formula, system, theory, remark, result
Pca2_1 Hf0.5Zr0.5O2 (001) slab in vacuum (6 cation layers), "polar axis c, Hf and Zr in alternate planes, with 2 × (O added as a peroxide) on each face per 26 Å² cell, faces named by its polarization as cut", HSE06 on r2SCAN+rVV10 geometries, "not checked against measurements; the film left that phase as it relaxed, and what it became depends on the search; rough, as the bare film leaves this phase", "energy change from the bare film (per O added as a peroxide, taking up O2, negative if favorable) 0.448 eV"
Pca2_1 HfO2 (111) slab in vacuum (5 cation layers), "polar direction c, N-for-O substitution on the positive side and F-for-O on the negative side, each at 1 per 45 Å²", PBEsol on r2SCAN+rVV10 geometries, not checked against measurements, "energy change from the bare film (per pair of charges put on the faces, taking up HF and NH3 and giving off H2O, negative if favorable) -0.138 eV; vacuum level at the polarization's positive face minus that at its negative face -0.29 eV"
Pca2_1 ZrO2 (011) slab in vacuum (12 cation layers), "polar axis: c, cell area: 38 Å², adsorbed H2O: 3 per face, H⁺ moved from positive to negative face: 1", r2SCAN+rVV10, not checked against measurements; the bare film is only metastable, "energy change from the bare film (per cell, taking up H2O, negative if favorable) -10.711 eV"